Hg2ZnSe3 (space group C2) was studied in HSE06@PBE, where its computed lowest direct band-gap energy E_dir equals 1.688 eV.

Within PBE+D3(BJ), HfSSe (space group P3m1) (+2% biaxial strain in the (0001) plane, other dimensions held) is found to have a mean nearest-neighbour distance of 2.595 Å, a shortest bond length from Hf to its first coordination sphere of 2.550 Å and a largest Hf–ligand distance in the first coordination shell of 2.685 Å.

Within PBE, Ta5Cr3Al2C6 (space group P3m1) (biaxial ε∥ = +3%, (0001) plane) is found to have a volume of 12.4 Å^3/atom.

manganese monoxide (space group R-3m) was studied in PBE0, where its largest on-site spin moment equals 4.256 μB. Experimentally, it has an ordered moment of 4.7 μB (NaCl type, rhombohedrally distorted, for Mn).

Ga2NP (space group Cm) (+0.5% uniaxial strain along [001]) was studied in PBEsol, where its computed VBM–CBM gap equals 0.00 eV.

Mo4S5SeTe2 (space group P3m1) (at 2 GPa) was studied in LDA, where its computed VBM–CBM gap equals 0.00 eV.

Within PET-OMat-S (machine-learned potential), La2ZnVO6 (space group P4/mmm) (remark: without LO-TO splitting) is found to have a highest phonon wavenumber at q = 0 (without LO–TO splitting) of 708 cm^-1.

Within PBEsol, a two-dimensional structure of ScSbSe3 is found to have an ionisation energy of 5.53 eV.

Within r²SCAN+rVV10, Cu2SnGeO4 (space group Cm) is found to have an electronic density of states near the Fermi level (within about 0.2 eV) of 0.278 states/eV per atom.

Na2InScF6 (space group Fm-3m) was studied in PET-MAD-S 1.6 (machine-learned potential), where its volume equals 18.0 Å^3/atom.

Sn3CGe2 (space group I-4m2) was studied in r²SCAN+rVV10, where its computed VBM–CBM gap equals 0.00 eV.

Nb2Si3C5 (space group R3m) was studied in vdW-DF2, where its electronic density of states near the Fermi level (within about 0.2 eV) equals 0.234 states/eV per atom.